When ZrMn2B2 in I4/mmm is calculated with hybrid DFT (HSE06) (remark: doubtful: it includes the strain energy of another functional's geometry), the enthalpy of formation is -0.17 eV per atom.